Calculated properties

[r2SCAN meta-GGA] VNi₇ [Fm3̄m, No. 225], under biaxial strain of +3% in the (001) plane (remark: doubtful): magnetic moment = 0.30 μB/atom